Relaxed structures from a DFT study of these cases:
- a bilayer of WSSe (Se-W-S from the bottom) on WSSe (S-W-Se from the bottom) in AbA BcB stacking; under a vertical pressure of 8 GPa, sites lettered from the bottom, anions in capitals
- a bilayer of WSSe (Se-W-S from the bottom) on WSSe (S-W-Se from the bottom) midway between AbA BcB and AbA CaC stacking; under a vertical pressure of 8 GPa, sites lettered from the bottom, anions in capitals
- a bilayer of WSSe (Se-W-S from the bottom) on WSSe (S-W-Se from the bottom) in AbA AbA stacking; under a vertical pressure of 8 GPa, sites lettered from the bottom, anions in capitals
- a bilayer of WSSe (Se-W-S from the bottom) on WSSe (S-W-Se from the bottom) sliding from AbA BcB to AbA CaC stacking; under a vertical pressure of 8 GPa, sites lettered from the bottom, anions in capitals
- a bilayer of WSSe (Se-W-S from the bottom) on WSSe (S-W-Se from the bottom) with its upper layer shifted 1/6 of the cell's long diagonal from AbA AbA stacking; under a vertical pressure of 8 GPa, sites lettered from the bottom, anions in capitals
- a bilayer of WSSe (Se-W-S from the bottom) on WSSe (S-W-Se from the bottom) with its upper layer shifted 5/12 of the cell's long diagonal from AbA AbA stacking; under a vertical pressure of 8 GPa, sites lettered from the bottom, anions in capitals

They can include metastable forms, forms that only their symmetry keeps from distorting, and reference structures, such as a clean host or a free molecule. Many lattices were held, and may come from another functional.

A free-standing sheet (2 S, 2 Se and 2 W atoms), relaxed in r2SCAN+rVV10 under a vertical pressure of 8 GPa:
6
Lattice="2.803 -1.6183 0 2.803 1.6183 0 0 0 24" pbc="T T F"
S 0 0 7.152
W 1.869 0 8.661
Se 0 0 10.345
Se 0 0 13.655
W 1.869 0 15.339
S 0 0 16.848

A free-standing sheet (2 S, 2 Se and 2 W atoms), relaxed in r2SCAN+rVV10 with the layers' lateral shift held under a vertical pressure of 8 GPa:
6
Lattice="2.803 -1.6183 0 2.803 1.6183 0 0 0 24" pbc="T T F"
S 0.01 0 7.269
W 1.87 0 8.778
Se 5.594 0 10.461
Se 0.946 0 13.539
W 2.801 0 15.221
S 0.924 0 16.731

A free-standing sheet (2 S, 2 Se and 2 W atoms), relaxed in r2SCAN+rVV10 under a vertical pressure of 8 GPa:
6
Lattice="2.803 -1.6183 0 2.803 1.6183 0 0 0 24" pbc="T T F"
S 0 0 7.417
W 1.869 0 8.927
Se 0 0 10.61
Se 1.869 0 13.392
W 3.737 0 15.072
S 1.869 0 16.582

A free-standing sheet (2 S, 2 Se and 2 W atoms), relaxed in r2SCAN+rVV10 with the layers' lateral shift held under a vertical pressure of 8 GPa:
6
Lattice="2.803 -1.6183 0 2.803 1.6183 0 0 0 24" pbc="T T F"
S 5.602 0 7.392
W 1.868 0 8.902
Se 0.004 0 10.584
Se 2.332 0 13.417
W 4.205 0 15.097
S 2.339 0 16.608

A free-standing sheet (2 S, 2 Se and 2 W atoms), relaxed in r2SCAN+rVV10 with the layers' lateral shift held under a vertical pressure of 8 GPa:
6
Lattice="2.803 -1.6183 0 2.803 1.6183 0 0 0 24" pbc="T T F"
S 5.606 0 7.371
W 1.869 0 8.881
Se 0 0 10.562
Se 2.803 0 13.438
W 4.672 0 15.119
S 2.802 0 16.629

A free-standing sheet (2 S, 2 Se and 2 W atoms), relaxed in rev-vdW-DF2 under a vertical pressure of 8 GPa:
6
Lattice="2.8004 -1.6168 0 2.8004 1.6168 0 0 0 24" pbc="T T F"
S 0 0 7.143
W 1.867 0 8.665
Se 0 0 10.367
Se 0 0 13.633
W 1.867 0 15.335
S 0 0 16.857

A free-standing sheet (2 S, 2 Se and 2 W atoms), relaxed in rev-vdW-DF2 with the layers' lateral shift held under a vertical pressure of 8 GPa:
6
Lattice="2.8004 -1.6168 0 2.8004 1.6168 0 0 0 24" pbc="T T F"
S 0.011 0 7.262
W 1.869 0 8.784
Se 5.588 0 10.486
Se 0.946 0 13.515
W 2.799 0 15.216
S 0.923 0 16.738

A free-standing sheet (2 S, 2 Se and 2 W atoms), relaxed in rev-vdW-DF2 under a vertical pressure of 8 GPa:
6
Lattice="2.8004 -1.6168 0 2.8004 1.6168 0 0 0 24" pbc="T T F"
S 0 0 7.42
W 1.867 0 8.94
Se 0 0 10.643
Se 1.867 0 13.359
W 3.734 0 15.058
S 1.867 0 16.58

A free-standing sheet (2 S, 2 Se and 2 W atoms), relaxed in rev-vdW-DF2 with the layers' lateral shift held under a vertical pressure of 8 GPa:
6
Lattice="2.8004 -1.6168 0 2.8004 1.6168 0 0 0 24" pbc="T T F"
S 5.596 0 7.392
W 1.867 0 8.913
Se 0.005 0 10.615
Se 2.329 0 13.386
W 4.201 0 15.085
S 2.337 0 16.607

A free-standing sheet (2 S, 2 Se and 2 W atoms), relaxed in rev-vdW-DF2 with the layers' lateral shift held under a vertical pressure of 8 GPa:
6
Lattice="2.8004 -1.6168 0 2.8004 1.6168 0 0 0 24" pbc="T T F"
S 5.6 0 7.37
W 1.867 0 8.892
Se 0.001 0 10.592
Se 2.801 0 13.408
W 4.668 0 15.108
S 2.8 0 16.63

A free-standing sheet (2 S, 2 Se and 2 W atoms), relaxed in optB86b-vdW under a vertical pressure of 8 GPa:
6
Lattice="2.7986 -1.6158 0 2.7986 1.6158 0 0 0 24" pbc="T T F"
S 0 0 7.141
W 1.866 0 8.663
Se 0 0 10.366
Se 0 0 13.634
W 1.866 0 15.337
S 0 0 16.859

A free-standing sheet (2 S, 2 Se and 2 W atoms), relaxed in optB86b-vdW with the layers' lateral shift held under a vertical pressure of 8 GPa:
6
Lattice="2.7986 -1.6158 0 2.7986 1.6158 0 0 0 24" pbc="T T F"
S 0.011 0 7.259
W 1.867 0 8.781
Se 5.585 0 10.484
Se 0.945 0 13.517
W 2.797 0 15.219
S 0.923 0 16.741

A free-standing sheet (2 S, 2 Se and 2 W atoms), relaxed in optB86b-vdW under a vertical pressure of 8 GPa:
6
Lattice="2.7986 -1.6158 0 2.7986 1.6158 0 0 0 24" pbc="T T F"
S 0 0 7.416
W 1.866 0 8.937
Se 0 0 10.641
Se 1.866 0 13.362
W 3.731 0 15.061
S 1.866 0 16.584

A free-standing sheet (2 S, 2 Se and 2 W atoms), relaxed in optB86b-vdW with the layers' lateral shift held under a vertical pressure of 8 GPa:
6
Lattice="2.7986 -1.6158 0 2.7986 1.6158 0 0 0 24" pbc="T T F"
S 5.593 0 7.389
W 1.865 0 8.91
Se 0.005 0 10.613
Se 2.328 0 13.388
W 4.199 0 15.088
S 2.335 0 16.611

A free-standing sheet (2 S, 2 Se and 2 W atoms), relaxed in optB86b-vdW with the layers' lateral shift held under a vertical pressure of 8 GPa:
6
Lattice="2.7986 -1.6158 0 2.7986 1.6158 0 0 0 24" pbc="T T F"
S 5.596 0 7.366
W 1.866 0 8.889
Se 0.001 0 10.59
Se 2.799 0 13.41
W 4.665 0 15.111
S 2.798 0 16.634

A free-standing sheet (2 S, 2 Se and 2 W atoms), relaxed in LDA under a vertical pressure of 8 GPa:
6
Lattice="2.7634 -1.5954 0 2.7634 1.5954 0 0 0 24" pbc="T T F"
S 0 0 7.184
W 1.842 0 8.693
Se 0 0 10.381
Se 0 0 13.619
W 1.842 0 15.307
S 0 0 16.816

A free-standing sheet (2 S, 2 Se and 2 W atoms), relaxed in LDA with the layers' lateral shift held under a vertical pressure of 8 GPa:
6
Lattice="2.7634 -1.5954 0 2.7634 1.5954 0 0 0 24" pbc="T T F"
S 0.011 0 7.309
W 1.844 0 8.818
Se 5.515 0 10.507
Se 0.932 0 13.494
W 2.762 0 15.181
S 0.911 0 16.691

A free-standing sheet (2 S, 2 Se and 2 W atoms), relaxed in LDA under a vertical pressure of 8 GPa:
6
Lattice="2.7634 -1.5954 0 2.7634 1.5954 0 0 0 24" pbc="T T F"
S 0 0 7.479
W 1.842 0 8.987
Se 0 0 10.678
Se 1.842 0 13.325
W 3.685 0 15.01
S 1.842 0 16.521

A free-standing sheet (2 S, 2 Se and 2 W atoms), relaxed in LDA with the layers' lateral shift held under a vertical pressure of 8 GPa:
6
Lattice="2.7634 -1.5954 0 2.7634 1.5954 0 0 0 24" pbc="T T F"
S 5.522 0 7.45
W 1.842 0 8.958
Se 0.005 0 10.648
Se 2.299 0 13.354
W 4.146 0 15.04
S 2.306 0 16.55

A free-standing sheet (2 S, 2 Se and 2 W atoms), relaxed in LDA with the layers' lateral shift held under a vertical pressure of 8 GPa:
6
Lattice="2.7634 -1.5954 0 2.7634 1.5954 0 0 0 24" pbc="T T F"
S 5.526 0 7.425
W 1.842 0 8.934
Se 0.001 0 10.622
Se 2.764 0 13.378
W 4.606 0 15.066
S 2.762 0 16.575

A free-standing sheet (2 S, 2 Se and 2 W atoms), relaxed in r2SCAN+rVV10 with the layers' lateral shift held under a vertical pressure of 8 GPa:
6
Lattice="2.803 -1.6183 0 2.803 1.6183 0 0 0 24" pbc="T T F"
S 2.803 1.609 7.328
W 1.869 -0.002 8.838
Se 2.803 -1.607 10.52
Se 2.803 0.393 13.48
W 4.672 0.406 15.162
S 2.803 0.414 16.672
